## CuV3O9 in C2/c, (100) surface, on: anion
DFT-r2SCAN results
H adsorption energy at an anion site: -2.47 eV

## orthorhombic Na3PtAg2Sn3 in Cmc2_1
RPBE results
remark: relaxed again to a c axis 11% longer than its try's
RPBE adsorption energy of H: 0.04 eV
E_ads of CH3 (RPBE): 0.79 eV
ΔE_H* − ΔE_CH3* from RPBE: -0.75 eV

## CsIr2Al9 in P4/mbm
DFT-r2SCAN results
net magnetization: 0.0 μB/atom

## monoclinic RuTaO5 in P2_1/c
DFT-r2SCAN results
V/N: 11 A^3/atom

## Cs2Mg2S3 in C2/m
r²SCAN+rVV10 results
V/N: 31 A^3/atom

## rhombohedral ScBO in R-3m
DFT-r2SCAN results
shear modulus G: 72 GPa
elastic modulus (E): 182 GPa

## Li3Cd28VSe32 in R3m
DFT-HSE06 results
calculated energy gap: 1.4 eV

## monoclinic Ti5N2(1 0 0) surface in C2/c
DFT-r2SCAN results
work function Φ: 3.9 eV

## tetragonal HfZnSi in I4/mmm
DFT (LDA) results
volumetric mass density: 9.82 g cm⁻³
energy relative to competing phases: 60 meV atom⁻¹
DOS at E_F: 0.35 per eV per atom

## Sr2(AsO4)Cl in P21/c
a search for surface states (r²SCAN) results
remark: may differ on a face or cut of like energy
calculated band gap narrowing due to unoccupied surface states: 0.06 eV
calculated in-gap extent of occupied surface states above the bulk VBM: 0.00 eV
calculated total in-gap energy width of surface states: 0.06 eV

## tetragonal Rb2Mg17Te18 in P-4m2
r²SCAN+rVV10 results
net magnetization: 0.0 μB/atom

## hexagonal YPtAs(11-28) surface in P6_3/mmc
DFT-r2SCAN results
work function Φ: 3.9 eV

## BiCu3Al4O12 in Im-3, (110) surface
DFT-r2SCAN results
surface energy γ: 1.4 J/m²

## triclinic Tl5Cu4Sc10S20 in P-1
r²SCAN+rVV10 results
net magnetization: 0.0 μB/atom

## cubic Ru2FeSn(2 1 0) surface in Fm-3m
DFT-r2SCAN results
surface energy γ: 2.3 J/m²

## hexagonal ScHfRe3Al(10-11) surface in P6_3mc
DFT-PBEsol results
surface energy γ: 2.8 J/m²